We ran DFT-HSE06 on Mn5Al3 (No. 229) and found that its K_0 is 78 GPa.

We ran DFT-PBEsol on Al3P2Sb (No. 44) (remark: doubtful) and found that its static relative permittivity is 11.8.

We ran DFT-HSE06 on HfNbC (No. 31) and found that its mean atomic volume is 15.1 Å³ per atom.

We ran DFT-HSE06 on monoclinic aluminum niobate (No. 12) and found that its computed VBM–CBM gap is 5.12 eV.

When LaAuO3 (R-3c) is calculated with vdW-DF, the enthalpy of formation is -1.77 eV atom⁻¹.

When ZrAgZn (P-6m2) is calculated with DFT-PBEsol (remark: without LO-TO splitting), the ω_max(Γ) is 196 cm^-1.

We ran DFT-HSE06 on AuAg5 (P4/mmm) (remark: doubtful: it includes the strain energy of another functional's geometry) and found that its enthalpy of formation is -0.02 eV atom⁻¹.

We ran DFT-r2SCAN on LiInZrSe3 (No. 11) and found that its harmonic average of the effective mass of holes over crystal directions is 0.486 m_e.

We ran SevenNet-l3i5 (machine-learned potential) on CdZn3O4 (R3m) (-1.6% biaxial strain in the (11-20) plane) and found that its lowest zone-center optical phonon frequency (negative if imaginary) is 42.63 cm^-1.

We ran DFT-r2SCAN on chalcopyrite BeSnAs2 (I-42d) and found that its computed VBM–CBM gap is 0.98 eV.

When AgAuS (No. 11) (+2% biaxial strain parallel to (100), zero out-of-plane strain) is calculated with r2SCAN+D3(BJ) (remark: without LO-TO splitting), the ω_max(Γ) is 315 cm^-1.

When MgZnHgCl6 (No. 8) is calculated with r2SCANh, the computed VBM–CBM gap is 3.86 eV.